Relaxed structures from a DFT study of La on Hf's site next to Ta on Hf's site in HfO2 (Pca21)

They can include metastable forms, forms that only their symmetry keeps from distorting, and reference structures, such as a clean host or a free molecule. Many lattices were held, and may come from another functional. Learned potentials proposed many of the starting structures, and made any amorphous part.

A supercell with the defect (46 Hf, 1 La, 96 O and 1 Ta atoms, charge -3, net moment 1 μB), relaxed in HSE06:
144
Lattice="-5.2461 -10.0602 5.0588 -5.2461 5.0301 -10.1176 5.2461 -5.0301 -10.1176" pbc="T T T"
Hf -0.178 -1.188 -17.651
O -1.391 -4.821 -16.451
O -1.355 0.222 -16.33
O -0.722 -2.174 -15.864
Hf -2.407 -6.172 -15.189
Hf 0.188 -3.864 -15.182
Hf -2.465 -1.162 -15.149
O -3.723 -5.113 -14.044
O -1.151 -4.85 -13.907
O -3.858 -0.213 -13.881
O -1.226 0.19 -13.855
O -1.933 -7.2 -13.365
O 0.691 -2.852 -13.394
O -4.564 -2.874 -13.332
O -1.938 -2.182 -13.344
O -4.571 -7.884 -12.866
Hf -2.825 -3.912 -12.651
Hf 2.436 -3.84 -12.657
Hf -2.805 -8.866 -12.557
Hf -0.17 -6.203 -12.641
Hf -0.194 -1.189 -12.626
Hf -2.817 1.186 -12.608
Ta -5.87 -6.428 -12.405
O -1.378 -9.873 -11.398
O -4.031 -5.271 -11.413
O 1.166 -5.189 -11.397
O 3.707 -4.953 -11.42
O -1.412 -4.835 -11.383
O -4.037 -0.199 -11.362
O -1.421 0.186 -11.358
O -4.017 -10.28 -11.329
O 1.859 -2.817 -10.907
O -0.712 -7.188 -10.843
O -3.331 -2.877 -10.823
O -5.928 -2.155 -10.81
O -0.712 -2.16 -10.802
O -3.306 2.131 -10.75
O -3.219 -7.989 -10.615
O -5.786 -7.039 -10.408
Hf -2.463 -11.226 -10.144
Hf 0.182 -8.868 -10.146
Hf -2.473 -6.18 -10.118
Hf -5.056 -3.902 -10.142
Hf 0.2 -3.863 -10.091
Hf -2.457 -1.186 -10.107
Hf -5.078 1.181 -10.095
Hf -5.047 -8.896 -10.05
Hf 2.751 -6.21 -10.044
O -1.243 -9.829 -8.898
O -3.858 -5.223 -8.856
O 1.317 -5.248 -8.88
O -6.447 0.165 -8.855
O -1.223 0.194 -8.853
O -3.852 -10.256 -8.836
O -6.49 -4.803 -8.831
O -1.245 -4.804 -8.849
O -3.835 -0.203 -8.843
O 3.899 -4.978 -8.684
O -1.935 -12.239 -8.42
O 0.688 -7.884 -8.322
O 3.338 -7.289 -8.301
O -4.52 -2.866 -8.296
O -7.148 -2.163 -8.311
O -1.903 -2.167 -8.287
O -4.55 2.152 -8.274
O -4.575 -7.924 -8.176
O -7.221 -7.162 -8.174
O -1.925 -7.13 -8.245
O 0.782 -2.83 -8.244
Hf -0.183 -11.178 -7.698
Hf 2.427 -8.903 -7.579
Hf -2.804 -8.831 -7.606
Hf -5.459 -6.193 -7.595
Hf -0.142 -6.165 -7.577
Hf -8.046 -3.871 -7.592
Hf -2.797 -3.867 -7.583
Hf -5.404 -1.19 -7.591
Hf -0.168 -1.158 -7.591
Hf -2.796 1.172 -7.594
Hf 2.566 -3.644 -7.421
O 1.186 -10.231 -6.386
O -9.176 -5.31 -6.373
O -4.047 -10.215 -6.346
O -1.403 -9.712 -6.344
O -4.015 -5.224 -6.339
O 1.246 -5.193 -6.313
O -6.615 -4.803 -6.316
O -1.387 -4.824 -6.317
O -4.011 -0.196 -6.327
O -1.406 0.191 -6.325
O -0.865 -12.063 -6.077
O -8.459 -2.771 -5.861
O 1.903 -7.872 -5.787
O -3.291 -2.875 -5.765
O -0.665 -2.161 -5.763
O -5.867 -2.138 -5.759
O -3.333 2.165 -5.796
O -3.319 -7.893 -5.735
O -5.946 -7.167 -5.737
O -0.662 -7.154 -5.717
O 1.938 -2.948 -5.526
Hf -2.46 -11.147 -5.176
Hf -5.086 -8.866 -5.059
Hf -2.423 -6.216 -5.057
Hf -5.063 -3.864 -5.063
Hf -2.426 -1.179 -5.052
La 0.042 -13.761 -4.959
Hf 0.18 -8.912 -5.024
Hf -7.707 -6.169 -5.046
Hf 0.164 -3.874 -5.016
O -3.865 -10.263 -3.816
O -1.269 -9.954 -3.762
O -3.826 -5.22 -3.81
O -1.225 -4.862 -3.777
O -6.438 -4.844 -3.803
O -3.813 -0.188 -3.802
O -1.211 0.194 -3.792
O -1.756 -12.418 -3.701
O -9.023 -5.251 -3.685
O -1.911 -2.192 -3.272
O -4.539 -7.9 -3.245
O -7.151 -7.21 -3.228
O -1.922 -7.217 -3.232
O -4.539 -2.864 -3.241
O 0.654 -2.902 -3.145
Hf -2.807 -8.919 -2.532
Hf -5.417 -6.204 -2.543
Hf -0.175 -6.22 -2.506
Hf -2.795 -3.864 -2.535
Hf -0.177 -1.169 -2.49
O -4.05 -10.222 -1.282
O -4.027 -5.212 -1.293
O -1.413 -4.837 -1.262
O -1.372 -9.77 -1.214
O -3.328 -7.882 -0.727
O -5.946 -7.186 -0.734
O -3.335 -2.85 -0.739
O -0.697 -2.166 -0.674
Hf -2.441 -11.238 -0.005
Hf -5.075 -8.881 0.005
Hf -2.425 -6.221 0.003
O -3.882 -10.235 1.235
O -3.825 -5.187 1.205
O -4.525 -7.857 1.775
